First-principles data

DFT-r2SCAN predicts that Sc2Co5SnSi2 [P4/mbm] has a number of electrons in occupied 3d states per Sc atom of 1.9, a DOS-weighted average of E − E_F over occupied Sc 3d states of -2.23 eV, a number of electrons in occupied 3d states per Co atom of 8.0, a DOS-weighted average of E − E_F over occupied Co 3d states of -2.00 eV, a number of electrons in occupied 5s states per Sn atom of 1.4 and a DOS-weighted average of E − E_F over occupied Sn 5s states of -8.24 eV. DFT-r2SCAN predicts that Sc6CoRu [I4/mmm] has a plasma frequency of 2.55 eV, a Fermi-surface rms average of v_F of 2.86 ×10⁵ m/s, a ρ·λ of 24.2 ×10⁻¹⁶ Ω m², a lowest free-carrier plasma energy of 2.15 eV, a Drude plasma energy (maximum over directions) of 2.72 eV and a resistivity–mean free path product along the best axis of 21.6 ×10⁻¹⁶ Ω m². DFT-r2SCAN gives strontium magnesium tetrafluoride [I41/a] an electron effective mass for density of states calculations of 0.54 m_0, a conduction band effective density of states N_c at room temperature of 9.9e+18 cm^-3, a CB1–CB2 separation of 2.45 eV, a hole effective mass of 13 m_0, an effective hole mass for density of states calculations of 25 m_0 and a N_v at room temperature of 3.1e+21 cm^-3. DFT-r2SCAN predicts that Y4Au2O [P21/m] has a first-neighbor distance r(Y–O) of 2.19 Å and a first-neighbor distance r(Y–Au) of 2.93 Å. DFT-r2SCAN predicts that VRh2Pt [Ama2] has a g(E_F) of 0.78 per eV per atom. DFT-r2SCAN predicts that KMg2Cl5 [Cmcm] has a convex hull distance ΔE_hull of 42 meV atom⁻¹, a cohesive energy (E_coh) of 3.50 eV/atom and a ρ_calc of 2.31 g cm⁻³. DFT-r2SCAN gives Fe5NiIr4 [P4/mmm] a largest sphere-integrated spin magnetisation of 3.29 μ_B. DFT-r2SCAN gives Ni3Cu [Cmmm] a mean imaginary part of the interband dielectric function from 800 to 2500 nm of 33. r²SCAN + spin-orbit coupling gives NaCa3SbO6 [R-3c] a valence-band spin splitting of 0.00 meV, a valence-band spin-splitting coefficient α of 0.00 eV Å, a spin-orbit-induced spin splitting in the conduction band of 0.00 meV and a coefficient α of the linear-in-k spin splitting in the conduction band of 0.00 eV Å. DFT-HSE06 gives RbMoBr6 [C2/c] a size of the largest magnetic moment inside any molybdenum atomic sphere of 0.81 μ_B. DFT-HSE06 predicts that Li4Lu2O5 [Cmmm] has a computed direct band gap of 4.42 eV, a computed band-gap energy (incl. SOC) of 4.37 eV and a computed direct gap E_g,dir with spin-orbit coupling included of 4.37 eV. r²SCAN+U shifted to the HSE06 gap predicts that SrMn3(CO3)4 [R32] has a direct absorption edge (α = 1 μm⁻¹) of 5.33 eV, a computed energy difference ΔE (absorption onset minus band gap) of 0.10 eV, a direct absorption edge (α = 10 μm⁻¹) of 5.83 eV, a direct optical absorption coefficient α at λ = 589 nm of 0.00 per μm and a limiting efficiency of a 0.5-micrometre-thick solar cell based on the direct absorption spectrum of 0.0 %. r²SCAN+U predicts that Fe2CrO5 [C2/c] has a mean atomic volume of 10 Å^3/atom. DFT-r2SCAN predicts that Zr9W4B [P63/mmc] has a Re ε_r at 633 nm wavelength of 0.81 and a dielectric loss factor ε″ at 633 nm wavelength of 28. DFT-HSE06 gives kermesite (antimony oxysulfide) [P-1] a computed direct band gap of 1.96 eV, a computed band-gap energy (incl. SOC) of 1.90 eV and a computed direct gap E_g,dir with spin-orbit coupling included of 1.90 eV. DFT-r2SCAN predicts that strontium pentafluoroaluminate [P212121] has a V_zz at the Sr nucleus of 3.18 ×10²¹ V/m², a (V_xx − V_yy)/V_zz at the Sr site of 0.67, an absolute value of the nuclear quadrupole coupling constant of strontium of 23.4 MHz, a highest nuclear quadrupole resonance frequency of strontium of 3.76 MHz, a V_zz at the Al nucleus of -1.56 ×10²¹ V/m² and a (V_xx − V_yy)/V_zz at the Al site of 0.07.